DFT results

r2SCAN+rVV10 predicts that NH2 adsorbed on AlN(10-10), with one OH on each top Al and one H on each top N (coverage 1.08 per nm², intact) (remark: the surface is metastable, as it has a lower form) has an E_def(surface) of 0.15 eV, an energy cost of distorting the adsorbate from its free geometry to its adsorbed geometry of 0.00 eV, an interaction energy of the deformed adsorbate and surface of -0.57 eV, a non-local van der Waals contribution to the adsorption energy of -0.12 eV, a zero-point energy change upon adsorption (ΔZPE) of 0.08 eV and a maximum adsorbate vibrational wavenumber (harmonic approximation) of 3419 cm^-1.
r2SCAN+rVV10 gives OH adsorbed on chlorinated α-Al2O3(0001), with 5.1 terminal Cl and 5.1 bridging OH per nm² (coverage 0.73 per nm², intact) an E_def(surface) of 1.71 eV, an energy cost of distorting the adsorbate from its free geometry to its adsorbed geometry of 0.00 eV, an interaction energy of the deformed adsorbate and surface of -3.07 eV, a non-local van der Waals contribution to the adsorption energy of -0.13 eV, a zero-point energy change upon adsorption (ΔZPE) of 0.13 eV and a maximum adsorbate vibrational wavenumber (harmonic approximation) of 3803 cm^-1.